Crystal & Space group & Case & Functional & Remark & Result \\
\hline
MgPb$_{2}$SnTe$_{2}$S$_{2}$ & #10 & - & r²SCAN & doubtful: the cell and its end members may not have kept one structure & mixing enthalpy with respect to P2/m MgPb$_{2}$SnTe$_{4}$ and P2/m MgPb$_{2}$SnS$_{4}$ 88.91 meV/atom \\
CdPb$_{2}$SSe$_{2}$ & #36 & - & HSE06 & - & computed band gap 1.62 eV \\
Ti$_{6}$BAs$_{2}$ & #189 & same cell size and shape as Ti$_{6}$BP$_{2}$ & OFR2 & - & electronic density of states near the Fermi level (within about 0.2 eV) 0.362 states/eV per atom \\
WTiSi$_{3}$C$_{5}$ & #156 & - & HISS & - & average volume per atom 11.2 Å3/atom \\
MgTaZn intermetallic & #129 & - & MACE-MPA-0 (machine-learned potential) & without LO-TO splitting & maximum zone-center phonon frequency (no LO-TO splitting) 214 cm^-1 \\
Pb5Sn3 & R3m & - & AM05 & - & electronic density of states near the Fermi level (within about 0.2 eV) 0.208 states/eV per atom \\
Zr$_{2}$NbC$_{2}$N & #139 & - & MACE-MPA-0 (machine-learned potential) & - & ΔH$_{f}$ -0.97 eV/atom \\
NiAuPb$_{2}$ intermetallic & #164 & (10$\bar{1}$0) plane strained biaxially by -3.6% & HSE06 & - & computed band gap 0.00 eV \\
scandium silver silicide (ScAg$_{2}$Si$_{2}$) & #139 & - & vdW-DF-C09 & - & electronic density of states near the Fermi level (within about 0.2 eV) 0.285 states/eV per atom \\
VNbRh6 & P4/mmm & - & HSEsol & - & computed band gap 0.00 eV \\
LaScNi$_{2}$Ga$_{2}$ intermetallic & #164 & - & PBEsol & - & electronic density of states near the Fermi level (within about 0.2 eV) 0.797 states/eV per atom; modulus of rigidity (Hill average) 18.53 GPa; Young's modulus E in the Hill approximation 52.19 GPa; elastic stiffness constant C$_{11}$ 169.6 GPa; elastic stiffness constant C$_{12}$ 98.63 GPa; elastic stiffness constant C$_{13}$ 57.75 GPa \\
ZrWV$_{2}$ intermetallic & #225 & - & MS0 & - & electronic density of states near the Fermi level (within about 0.2 eV) 1.643 states/eV per atom; mean Fermi velocity ⟨v$_{F}$⟩ 3.785 10⁵ m/s \\